DFT results

Compound, Symmetry, System, Functional, Remark, Result, observed
HfO4Ti, C2, -, HSEsol, -, calculated band gap 3.97 eV, "HfO4Ti (orthorhombic, Pbcn): optical gap 3.42 eV (film, annealed, indirect allowed transition, XPS Hf:Ti 0.38:0.62, optical absorption)"
bcc Ta, -, "neutral single vacancy (Va_Ta), 32-atom supercell", r2SCAN, -, density of states within about 0.4 eV of the Fermi level 1.138 states/eV per atom, -
Ga3SbS4, I4/mmm, -, PBE, -, volume 20.3 Å³/atom, -
rock-salt TiC, Fm-3m, "B substituting for C, 1 in 27", PBE, doubtful, substitution energy 1.11 eV, -
Pt3S2Se4, P-3m1, -, revPBE, -, density of states within about 0.4 eV of the Fermi level 0.218 states/eV per atom, -
rock salt BaTe, Fm-3m, "neutral vacant Ba site (Va_Ba), 32-atom supercell", HSE06, -, calculated widest gap near the Fermi level 1.946 eV; calculated gap between filled and empty levels 0.000 eV; net spin moment of the cell 2 μB; largest spin moment on one atom 0.116 μB, -
NiSi2, Fm-3m, "Co substituting for Ni, 1 in 8", LDA, -, lattice constant a 5.338 Å; mean distance from the doped site to its 8 nearest neighbours 2.286 Å; change in volume per atom -1.124 %, -
Ge2N4Si, P2_1/m, "neutral vacant N site (Va_N) (site 4 of 4), pure-element reservoirs, 28-atom supercell", PBEsol, doubtful, formation energy 2.75 eV, -
alpha-SSn, Pnma, "two-dimensional (2D) nanosheet, 1-layer", rVV10, -, formation energy -0.47 eV/atom, -
TeZn, -, "(110) surface slab, ~9 Å thick", PBE, -, ionization energy 5.23 eV, -
CsCl-type AgLi(110) surface, Pm-3m, 6.7 Å slab, r²SCAN+D3(BJ), -, work function 3.54 eV, -
GaAlO3, P1, "neutral O vacancy (site 5 of 6), 30-atom cell, from the pure elements", PBEsol, -, formation energy 4.91 eV, -
WVSe3S, -, sheet, r2SCAN, -, density of states within about 0.4 eV of the Fermi level 0.418 states/eV per atom; energy of mixing from WVS4 and WVSe4 as such sheets 7.865 meV/atom, -
cubic Laves phase HfZn2, -, "neutral Hf-on-Zn antisite (Hf_Zn), 24-atom supercell", PBEsol, -, density of states within about 0.4 eV of the Fermi level 0.879 states/eV per atom, -
Hg2STe, R3m, -, PBE+D3, -, density of states within about 0.2 eV of the Fermi level 0.068 states/eV per atom, -
SrCaPbSnO6, Cm, -, HSE06@PBE, -, calculated band gap 1.98 eV, -
Pb3S2Se(100) surface, C2/m, 6.4 Å slab, PBE, -, mean distance to the nearest neighbour 2.740 Å; distance between the film's outermost nuclei 4.327 Å; shortest distance between two atoms 2.562 Å, -
LaO7ScSi2, C2, "N replacing O (N_O) (site 3 of 4), N doping level: 14.3%", HSE06, -, calculated gap between filled and empty levels 2.755 eV; net spin moment of the cell 1 μB; largest spin moment on one atom 0.571 μB, -
C3Hf2Ti(010) surface, Cmmm, 6.8 Å slab, r²SCAN+rVV10, -, density of states within about 0.2 eV of the Fermi level 0.199 states/eV per atom, -
GaInSe2, P3m1, -, HSE06@PBE, -, calculated widest gap near the Fermi level 1.150 eV; calculated gap between filled and empty levels 1.150 eV, -
rutile HfO2, P4_2/mnm, -, HSE06@PBE, -, calculated band gap 5.73 eV, HfO2 (phase not stated): band gap 6.0 eV
orthorhombic PtSi, Pnma, "Sb replacing Si (Sb_Si), Sb doping level: 6.25%", PBEsol, -, lattice constant a 5.668 Å; lattice constant b 3.624 Å; lattice constant c 5.936 Å; mean distance from the doped site to its 8 nearest neighbours 2.754 Å; change in volume per atom 2.369 %, -
I2Li4O, I4/mmm, "two-dimensional (2D) nanosheet, number of layers: 2", r²SCAN+rVV10, -, electron affinity 1.19 eV, -
1T-Se2Sn, -, "two-dimensional (2D) nanosheet, number of layers: 2", r²SCAN+rVV10, -, electron affinity 5.32 eV, Se2Sn (P-3m1): electron affinity 5.18 eV (n-type)
ZnSiP2, R3m, "(11-20) surface, 7.6 Å film", PBEsol, -, surface energy 0.69 J/m2, -
HgPd6Zn, P-6m2, "neutral Zn-on-Pd antisite (Zn_Pd) (site 1 of 2), 24-atom supercell", LDA, -, mean outward shift of the defect site's first shell of neighbours -0.021 Å; largest shift of a host atom 0.136 Å, -
Al3GaIn2N6, Cm, -, PET-OMAD-S (machine-learned potential), -, longitudinal speed of sound in a polycrystal 7.304 km/s; transverse speed of sound in a polycrystal 3.998 km/s; elastic Debye temperature 577.5 K, -
Bi4SSe5, Pm, "two-dimensional (2D) nanosheet, 1-layer", PBE+D3(BJ), -, mean distance to the nearest neighbour 2.860 Å; height between the outermost atoms 7.083 Å; lattice constant a 4.103 Å; lattice constant b 7.107 Å, -
AuBiTe4, P2/m, "neutral vacant Te site (Va_Te) (3-fold site), 24-atom supercell", PBEsol, -, largest shift of a host atom 0.691 Å, -
ZnSnPAs, Pmm2, "Cu substituting for Zn, 1 in 8", PBE, -, lattice constant a 4.101 Å; lattice constant b 4.121 Å; lattice constant c 5.791 Å; mean distance from the doped site to its 4 nearest neighbours 2.348 Å; change in volume per atom -0.988 %, -
ZnInGaTe4, I-4, -, PET-OMAD-S (machine-learned potential), -, elastic Debye temperature 192.4 K, -
CGe2Si2Sn(010) surface, Cm, 7.4 Å slab, r²SCAN+D3(BJ), doubtful: it includes the strain energy of another functional's geometry, surface energy 0.95 J/m2, -